beta-Si3N4, complex formed by Si-site C and Si-site Ge, net spin 1 μB at charge +1 and 0 μB at charge 0, in a metastable form at charge 0
functional: DD-r2SCAN
remark: one vibration describes it poorly; such values missed their lab check
energy of the effective phonon mode at charge +1, 1D configuration coordinate for the +1/0 transition: 43 meV
mean number of phonons emitted (Huang–Rhys factor) on relaxing in charge state 0 from the charge +1 geometry: 20
energy of the effective phonon mode at charge 0, 1D configuration coordinate for the +1/0 transition: 70 meV
PL band width W(0 K) for electron capture by the +1 state: 0.43 eV

gaseous AlMe2(SiMe3), name: dimethyl(trimethylsilyl)aluminium
functional: binary-encounter-Bethe (BEB) theory on G0W0 levels//ωB97X-D3(BJ)
remark: not checked against measurements
total electron impact ionisation cross-section at 10 eV: 0.345 Å²
total electron impact ionisation cross-section at 12 eV: 1.41 Å²
total electron impact ionisation cross-section at 15 eV: 4.12 Å²
total electron impact ionisation cross-section at 20 eV: 10.1 Å²
total electron impact ionisation cross-section at 30 eV: 17.8 Å²
total electron impact ionisation cross-section at 50 eV: 23.2 Å²

Y/W co-doped tetragonal HfO2 (P42/nmc) with 6.25% Y and 3.12% W on the cation sites, stress-free, one quasi-random Hf29Y2WO64 cell
functional: r2SCAN
remark: not checked against measurements
calculated energy gap (counting any defect levels): 3.29 eV

cleavage of AlI3* into AlI2* and I* on the Al/Cu-terminated (101) surface of θ-phase CuAl2
functional: optB88-vdW//rev-vdW-DF2
remark: the same calculation in rev-vdW-DF2 missed its lab check
energy barrier for the surface reaction from the adsorbed initial state: 0.00 eV
transition-state level on the energy profile, with the gas-phase reactant as zero: -1.97 eV

amorphous InGaZnO4 surface model (OH coverage = 6.9 nm⁻²), band of the O-H stretch of hydrogen-bonded OH bonded to two Zn (one mode per cell) at the reacting site after the step O-SiH2(NEt2)* + H2O → O-SiH2(OH)* + HNEt2 (earlier: SiH2(NEt2)2 binds at O-H and loses NEt2 as HNEt2), 1.2 nm² cell
functional: rev-vdW-DF2
remark: not checked against measurements; one small patch, and a learned potential made the glass; the product may have lower forms
out-of-plane IR intensity per cell: 46 km/mol

amorphous oxide of In and Ga in the atomic ratio 1:5, O atom (neighbours Ga at 1.83 Å (which has 4 O), Ga at 1.84 Å (4 O), Ga at 1.95 Å (5 O)), defect-free, quenched sample 7, 1 eV broadening, energy scale calibrated to ZnO's measured peak
functional: LAK with a full core hole on r2SCAN geometries
remark: such values missed their lab check; a learned potential made the glass
oxygen K-edge photoabsorption onset (defined by σ reaching 0.25 Mb): 532.81 eV
intensity-weighted mean energy of the O K-edge absorption (528–548 eV): 539.18 eV
1st peak energy in O K-XANES (of 3 peaks): 534.3 eV
O K-edge absorption peak energy (2nd of 3 peaks): 539.7 eV
oxygen K-edge NEXAFS peak position (3rd peak out of 3): 544.6 eV

polar orthorhombic (Pca21) ZrO2 with Lu on 6.25% of the cation sites and compensating vacancies on 1.56% of the O sites, clamped to the polar phase's (111) plane at 0% biaxial strain, in its own lowest orientation, one quasi-random Zr30Lu2O63 cell
functional: HSE06 on r2SCAN+rVV10 geometries
remark: not checked against measurements
calculated energy gap (counting any defect levels): 4.85 eV

α-cristobalite SiO2(101) with 4.9 single silanols per nm², gain peak (mostly the umbrella of CH3 bonded to In) in the infrared difference spectrum (after less before, reacting groups only, field normal to the surface, 20 cm-1 line width) of the step O-SiMe3* + InMe3 → O-InMe2* + SiMe4 (earlier: SiMe3(NMe2) binds at O-H and loses NMe2 as HNMe2), 1.6 nm² cell
functional: r2SCAN+rVV10
remark: such values missed their lab check in r2SCAN+rVV10; the product may have lower forms
harmonic vibrational frequency: 1191 cm^-1

corundum (Al2O3), complex formed by Al-site C and Al-site Si, charge +1, C3 symmetry, local vibrational mode: the only one, 2-fold degenerate
functional: PBEsol at r2SCAN's lattice
remark: its lab check passed, but had no case like this
harmonic frequency: 1112 cm^-1

isolated Mn adatom at the A step of stepped Ti(0001) (square microfacet)
functional: RPBE
remark: the same calculation in r2SCAN+rVV10 missed its lab check on metal adatoms; the adatom is metastable, as it's lower once it enters or rearranges the surface; functionals disagree on its spin
adatom binding energy at the foot of the step, relative to the free atom (negative if bound): -3.198 eV

the transition state of the gas-phase oxidative addition Ru(PhEt) + H2S → RuH(PhEt)(SH), singlet path; PhEt: ethylbenzene
functional: ωB97X-D3(BJ)
remark: spin-contaminated
S-H distance (breaking bond): 1.38 angstrom
Mayer bond index of the breaking S···H bond: 0.86
interatomic distance R(Ru-S) of the incipient bond: 2.40 angstrom
Mayer bond order of the forming Ru-S bond: 0.58
interatomic distance R(Ru-H) of the incipient bond: 2.22 angstrom
Mayer bond order of the forming Ru-H bond: 0.12

amorphous phase of In-Ga-Zn-O with 5:1:3 cation stoichiometry, In atom (bonded to 5 O; 3.28 Å from the defect) at an O vacancy (charge 0; the missing O was bonded to 2 In, 1 Ga and 1 Zn; nearest metals In at 1.7 Å, In at 1.9 Å, Zn at 2.6 Å, Ga at 3.2 Å and Ga at 3.3 Å)
functional: LAK on r2SCAN geometries
remark: such values missed their lab check, which had only other elements; a learned potential made the glass
C_Q (e²qQ/h) of ¹¹⁵In: 202 MHz